First-principles data

amorphous Si2N2O, reaction Si-N + H2O → Si-OH + H-N of one molecule with one Si-N bond, at one 1.75 Å bond picked as typical, with the attacked Si bonded to 4 N, and the leaving N to 3 Si at angles of 109° and 121° to the bond; PBE0-D3(BJ) on r2SCAN+rVV10 geometries (remark: not checked against measurements; a learned potential made the glass); relative energy ΔE of the reactant complex (free gas + empty glass = 0) -0.29 eV
an isolated pair of neutral S and Ni atoms, lowest electronic state found, relative to the separate atoms; scalar-relativistic CCSD(T) (remark: not checked against measurements); interatomic potential at 0.2 Å 8532.5 eV; interatomic potential at 0.25 Å 5340.8 eV; interatomic potential at 0.3 Å 3489.2 eV; interatomic potential at 0.35 Å 2346.9 eV; interatomic potential at 0.4 Å 1623.2 eV; interatomic potential at 0.45 Å 1161.1 eV
gas-phase reaction TaEt2 → TaEt + Et; a collision-limit estimate on PBE0-D3(BJ) (remark: not checked against measurements); log10 of the upper limit to the high-pressure-limit rate constant (s⁻¹) at 200 °C -13.4; log10 of the upper limit to the high-pressure-limit rate constant (s⁻¹) at 300 °C -7.6; log10 of the upper limit to the high-pressure-limit rate constant (s⁻¹) at 400 °C -3.5
surface step CH₃CC* + O* → CH₂CC* + OH* on the (0001) face of ruthenium; RPBE//rev-vdW-DF2 (remark: not checked against measurements); reaction energy for separately adsorbed reactants and products 1.00 eV
single P-for-Ru substitution 4.2 Å under the mixed Al–Ru termination of RuAl(110); r2SCAN+rVV10 on rescaled rev-vdW-DF2 geometries (remark: the same calculation in rev-vdW-DF2 missed its lab check on pure metals; the slab may have a lower magnetic state); substitutional impurity formation energy (μ_P set by gaseous PH₃ minus 3/2 H₂, μ_Ru by bulk solid Ru) 0.90 eV
Si-N cleavage reaction in silicon nitride wet etching by aqueous OH⁻ (model cluster Si(NHSiH₃)F₂-NHSiH₃), 3 additional explicit H₂O, etchant at 1 mol L⁻¹, associative reaction path; ωB97M-V/SMD//B3LYP-D4 (remark: this method missed its lab check; the change with temperature is unreliable; ωB97M-V's Si-N barriers are far below those from measured etch rates); Gibbs free energy of activation ΔG‡ at 80 °C for the greatest climb from the reactants or any previously reached minimum 55.5 kJ/mol; log10(k_Eyring/s⁻¹) per bond at 80 °C with 1 mol/L etchant 4.7
amorphous SiO2 with 4.1 OH per nm², Cl atom (in Cl2MoO; bonded to Mo; accepting an H bond from O; one of 2 alike) of the adsorbed product of the step O-H* + O-MoOCl3* → (O)2MoOCl2* + HCl (earlier: MoOCl4 binds at O-H and loses Cl as HCl), coverage 0.69 per nm²; HSE06 ΔSCF on r2SCAN+rVV10 geometries (remark: not checked against measurements; one small patch, and a learned potential made the glass; the surface is metastable, as it has a lower form; the product may have lower forms); Cl 2p3/2 core-electron binding energy shift (ΔCEBE) relative to Cl bound to Mo in an isolated MoOCl₄ molecule -0.77 eV
low-density a-InGaZnO₄ (ρ = 4.75 g/cm³), Ga atom (neighbours O at 1.81, 1.85 and 1.87 Å; H at 1.62 Å; nearest metal Zn at 2.71 Å; 1.62 Å from the defect) at an O vacancy holding two H (charge +2; as one H on metal and a hydroxyl; the missing O was bonded to 2 In and 1 Ga; nearest metals Ga at 1.7 Å, In at 2.0 Å, In at 2.3 Å, In at 3.6 Å and Zn at 4.6 Å); HSE06 on r2SCAN geometries (remark: such values missed their lab check; a learned potential made the glass); ⁷¹Ga quadrupole coupling constant (C_Q) 12.7 MHz; electric-field-gradient (EFG) asymmetry η 0.82
isolated neutral Ni–Rb atom pair, lowest electronic state found, interaction energy divided by the bare nuclear Coulomb repulsion; scalar-relativistic r2SCAN (remark: not checked against measurements); V(r)/[Z₁Z₂e²/(4πε₀r)] at a separation of 0.25 Å 0.177; V(r)/[Z₁Z₂e²/(4πε₀r)] at a separation of 0.3 Å 0.139; V(r)/[Z₁Z₂e²/(4πε₀r)] at a separation of 0.35 Å 0.108; V(r)/[Z₁Z₂e²/(4πε₀r)] at a separation of 0.4 Å 0.0851; V(r)/[Z₁Z₂e²/(4πε₀r)] at a separation of 0.45 Å 0.0688; V(r)/[Z₁Z₂e²/(4πε₀r)] at a separation of 0.5 Å 0.0558
the reaction COH* → CO* + H* on Si-terminated Mo3Si(110); harmonic transition-state theory on rev-vdW-DF2 (remark: this method missed its lab check on barriers); log10 of the forward rate constant in s⁻¹ at 200 °C 9.9; log10 of the forward rate constant in s⁻¹ at 300 °C 10.4; log10 of the forward rate constant in s⁻¹ at 400 °C 10.8; lg(k_rev/s⁻¹) at 300 °C, site-normalised, unit coverages 0.3
titanium adatom layer on the silicon-terminated (111) surface of TiSi₂ in the C54 structure, supercell area of 1.36 nm²; rev-vdW-DF2 (remark: not checked against measurements; the surface itself rearranges; at best metastable in rev-vdW-DF2; the program warned about an electronic state; may be far too high, as forms that rebuild the surface were set aside); adsorbate formation energy averaged over the layer, 7.3 nm⁻², taking Ti(s) as the zero of energy for Ti -0.15 eV; adsorbate formation energy averaged over the layer, 22.0 nm⁻², taking Ti(s) as the zero of energy for Ti 0.19 eV
c-In₂O₃, C_O-N_O pair, charge +3, C1 symmetry, local vibrational mode: the 4th highest of 7; r2SCAN (remark: its lab check passed, but had no case like this); harmonic ¹⁴N → ¹⁵N isotope shift for the defect N atom -2.7 cm^-1; harmonic vibrational frequency shift on substituting ¹³C for the defect's ¹²C -21.9 cm^-1
H₃O⁺-mediated Ga–N bond hydrolysis in GaCl₂(H₂O)–NH₂ (GaN cluster model) in aqueous solution, 1 M etchant, +3 explicit H2O, hydrolytic cleavage; LC-ωPBE-D3(BJ)/SMD//B3LYP-D4 (remark: this method missed its lab check; the change with temperature is unreliable; the metal has fewer neighbors than in many solids, so may react far more easily than its film; the metal may hold too few waters; ωB97M-V's barriers on metals are below measured ones); log10(k_Eyring/s⁻¹) per bond at 80 °C with 1 mol/L etchant 1.8; log10(k_Eyring/s⁻¹) per bond at 160 °C with 1 mol/L etchant 2.2
(OH + H)/Si(100)-(2×1) (one pair per dimer, all OH on one side of the row), C atom (in C5H2F6O2; bonded to H and 2 C) of reacted hexafluoroacetylacetone (enol) (inserted into a surface Si-Si bond), at a coverage of 0.85/nm²; r2SCAN ΔSCF on r2SCAN+rVV10 geometries (remark: its lab check passed, but had no case like this; other products may be lower); E_B(C 1s) (adsorbate-free surface E_vac = 0, calibrated to one experimental line) 289.35 eV
Si₄₄N₆₂H₂₆ model of a-SiN:H with 20% hydrogen content, reaction Si-H + HBr → Si-Br + H2 of one molecule with one Si-H bond, at one 1.47 Å bond picked as typical, with the attacked Si bonded to 1 H and 3 N, and the leaving H to 1 Si, with the molecule beside it, before it reacts; r2SCAN+rVV10 (remark: the glass is a bond-switching model); distance of the departing hydrogen atom from the attacked silicon atom 1.47 Å; separation between the Si under attack and the incoming molecule's Br 3.70 Å; separation between the incoming molecule's Br and the transferred H 1.43 Å; separation between the leaving and transferred hydrogen atoms 2.19 Å
reaction step from Al(CH₃)₃F* and MoF₄* to Al(CH₃)₂F* and Mo(CH₃)F₄* on the Mo(110) facet; harmonic transition-state theory on rev-vdW-DF2 (remark: this method missed its lab check on barriers); log10 of the forward rate constant in s⁻¹ at 200 °C, per site at unit coverages 1.4; log10 of the forward rate constant in s⁻¹ at 300 °C, per site at unit coverages 3.3; log10 of the forward rate constant in s⁻¹ at 400 °C, per site at unit coverages 4.7
Ca₂Os₃B₅ (space group No. 5), structure optimized with r2SCAN, axes chosen so that a > c > b; r2SCAN; average Fermi velocity 3.55 ×10⁵ m/s
(0001)-oriented wurtzite Al₀.₆₇Sc₀.₃₃N between shorted (111)-oriented aluminum electrodes, 8 cation planes thick, ordered alloy with zigzag chains of the rarer cation, fcc Al strained to fit the film, abrupt single-domain model, with 1 N removed and 1 O added for each outermost cation at its top interface, polarized toward the top interface; RPBE on r2SCAN+rVV10 geometries (remark: not checked against measurements; an electrode reconstructed; an electrode reconstructed in the reference capacitor; includes any change in the interface's reconstruction); energy change from the stoichiometric interface (relative to N2 and O2 at 0 K, uncorrected) -2.14 eV per N replaced
the gas-phase dissociative electron attachment e⁻ + SiH(OSiH3) → Si(OSiH3) + H⁻; CCSD(T)//ωB97X-D3(BJ) (remark: not checked against measurements); E_th (thermochemical, 0 K) 2.43 eV
CoSi₂ (space group No. 225), solute Mo atoms, rich limits from the elemental reference phases or the onset of spontaneous vacancy formation, neglecting secondary compound phases; r2SCAN (remark: not checked against measurements); equilibrium interstitial diffusion activation energy Q in the Co-rich limit, measured from its lowest-energy site 3.09 eV; equilibrium interstitial diffusion activation energy Q in the Si-rich limit, measured from its lowest-energy site 2.86 eV
Pt in place of one Co atom in the top plane of the ferromagnetic Co(0001) surface; BEEF-vdW on rescaled rev-vdW-DF2 geometries (remark: the same calculation in rev-vdW-DF2 missed its lab check on pure metals); incorporation energy of Pt in place of Co with respect to crystalline Pt and ferromagnetic crystalline Co -0.66 eV; seg. energy (ref. like site at depth 4.0 Å, negative favors this site) -0.58 eV
amorphous oxide with a metal composition of In:Ga:Zn = 2:1:2, O atom (bonded to 2 In, 1 Ga and 1 Zn; 2.90 Å from the defect) (the higher in coupling of 2 such) at an O vacancy holding one H (charge +1; as H on metal; the missing O was bonded to 2 In and 2 Zn; nearest metals Zn at 1.8 Å, Zn at 1.9 Å, In at 2.2 Å, In at 2.6 Å and Ga at 3.4 Å); r2SCAN (remark: such values missed their lab check; a learned potential made the glass); ¹⁷O quadrupolar coupling constant C_Q -1.74 MHz; electric-field-gradient (EFG) asymmetry η 0.59
gas-phase reaction SiCl3(CH2CH2CH3) + Si(O)(OSiH3)3 → SiCl3(CH2CHCH3) + Si(OH)(OSiH3)3, second reactant: a molecular model of a non-bridging oxygen, which is an Si-O radical; surface modeled: silica; ωB97M-V//ωB97X-D3(BJ) (remark: not checked against measurements); 298 K reaction enthalpy -104.1 kJ/mol; Gibbs free energy of reaction at 100 °C and 1 bar -111.2 kJ/mol; Gibbs free energy of reaction at 200 °C and 1 bar -113.6 kJ/mol; Gibbs free energy of reaction at 300 °C and 1 bar -116.2 kJ/mol; Gibbs free energy of reaction at 400 °C and 1 bar -119.0 kJ/mol
reaction Mo((CH3)3CNH2)((CH3)3CN)(NH2)* → Mo((CH3)3CN)(NH2)* + (CH3)3CNH2* on Mo/N-terminated β-Mo2N(001); harmonic transition-state theory on rev-vdW-DF2 (remark: this method missed its lab check on barriers; the program warned about an electronic state; the saddle is mainly another motion than the bond's breaking); lg(k_rev/s⁻¹) at 300 °C, site-normalised, unit coverages 4.3
gas-phase dissociative ionization e⁻ + ZrCl3(OSiMe3) → ZrCl2(OSiMe3) + Cl⁺ + 2 e⁻; ωB97M-V//ωB97X-D3(BJ) (remark: not checked against measurements); E_th (thermochemical, 0 K) 18.00 eV
gas-phase dissociative electron attachment e⁻ + C6H5F → Ph⁻ + F, parent molecule: fluorobenzene; ωB97M-V//ωB97X-D3(BJ) (remark: not checked against measurements); E_th (thermochemical, 0 K) 4.39 eV
clean Rh(111) surface, surface Rh atom (bonded to 9 Rh, and to Si of the adsorbate; 0.1 Å above the adsorbate-free surface's top heavy atom; one of 3 alike) beside reacted SiCl2 (split into ClSi (on Rh) and Cl (on Rh)), at a coverage of 1.01/nm²; r2SCAN+rVV10 (remark: other products may be lower); shortest Rh–Rh bond 2.59 Å; Rh-Rh bond length (max) 2.82 Å; substrate–adsorbate bond distance d(Rh–Si) 2.27 Å
the aqueous oxidation of the Si-Si bond of SiH2(OH)-Si(OH)3 (a cluster model of silicon) by H2O2, 3 further explicit waters, etchant at 1 mol/L, multistep oxidation; r2SCAN-D4/SMD//B3LYP-D4 (remark: this method missed its lab check); Gibbs free energy of activation ΔG‡ at 25 °C for the greatest climb from the reactants or any previously reached minimum 60.5 kJ/mol; log10(k_Eyring/s⁻¹) per bond at 25 °C with 1 mol/L etchant 2.2
a-In-Ga-O (cation ratio In:Ga = 2:1), O atom (bonded to 4 In; 3.42 Å from the defect) at an O vacancy (charge 0; the missing O was bonded to 2 In and 1 Ga; nearest metals In at 1.7 Å, In at 1.7 Å, Ga at 2.6 Å, Ga at 3.1 Å and Ga at 3.3 Å); LAK on r2SCAN geometries (remark: such values missed their lab check; a learned potential made the glass; it may ionize in a larger cell); ¹⁷O quadrupolar coupling constant C_Q -1.22 MHz
gas-phase reaction GaCp → Ga + Cp; ωB97M-V//PBE0-D3(BJ) (remark: not checked against measurements); bond dissociation enthalpy at 298 K 350.2 kJ/mol; reaction free energy at 298 K and 1 bar 305 kJ/mol; reaction free energy at 500 K and 1 bar 275 kJ/mol; reaction free energy at 700 K and 1 bar 244 kJ/mol
P42/nmc Zr:HfO₂ (75% Zr on the cation sublattice, dopants filling adjacent (100) cation planes in sequence, indexed in the polar-phase cell), supercell of Zr₂₄Hf₈O₆₄, σ_ij = 0 for all components; r2SCAN (remark: the same calculation in r2SCAN+rVV10 missed its lab check); E − E_Pca2_1 43.8 meV per formula unit
gas-phase reaction Al(iPr)3 → AlH(iPr)2 + propene; PBE0-D3(BJ) (remark: not checked against measurements); ΔH_298K for the reaction 111.8 kJ/mol; reaction entropy change at 298 K, 1 bar 176 J/(mol K)